DFT results

Q: What does r2SCAN give for MnSe8Ta4 (space group F-43m)?
A: The mean Bader charge (Mn) is 1.12 e, the mean Bader charge (Ta) is 1.60 e and the mean Bader charge (Se) is -0.94 e.

Task: estimate the r2SCAN+rVV10 result for Sr2Sc3Bi4 (space group P21/c).
Answer: field gradient Vzz (Sr) -2.77 ×10²¹ V/m², field gradient's asymmetry (Sr) 0.50, quadrupole coupling size (Sr) 20.5 MHz and highest NQR line (Sr) 3.34 MHz

Task: estimate the r2SCAN result for Y3S4 (space group I4/mmm).
Answer: formation energy -2.4 eV/atom

Q: What does r2SCAN+rVV10 give for ordered Cs1.5K0.5NpSe3 (space group C2/m)?
A: The mean Bader charge (Cs) is 0.78 e, the mean Bader charge (K) is 0.79 e, the mean Bader charge (Np) is 1.92 e and the mean Bader charge (Se) is -1.16 e.

Task: estimate the r2SCAN shifted to the HSE06 gap result for LiMnP (space group P4/nmm).
Answer: computed onset above band gap 0.41 eV, onset of direct absorption at 10 per μm 2.21 eV, direct absorption at 589 nm 8.7 per μm and efficiency of an ideal solar cell 0.5 μm thick by direct absorption 19.0 %

Task: estimate the r2SCAN+U result for Br8Na2PbU (space group P2/m).
Answer: energy above hull 37 meV/atom and density 4.49 g/cm³

Q: What does r2SCAN give for Ga3GeNi4Y2 (space group P-4m2)?
A: The plasma frequency is 4.54 eV, the rms Fermi velocity is 5.00 ×10⁵ m/s, the resistivity times mean free path is 12.4 ×10⁻¹⁶ Ω m², the lowest plasma frequency is 3.67 eV, the highest plasma frequency is 4.92 eV and the resistivity times mean free path along best axis is 10.4 ×10⁻¹⁶ Ω m².

Task: estimate the r2SCAN result for Mg3Pd2AuGa3 (space group P-62m).
Answer: plasma frequency 5.36 eV, rms Fermi velocity 8.08 ×10⁵ m/s, resistivity times mean free path 15.6 ×10⁻¹⁶ Ω m², lowest plasma frequency 4.59 eV, highest plasma frequency 5.70 eV and resistivity times mean free path along best axis 14.8 ×10⁻¹⁶ Ω m²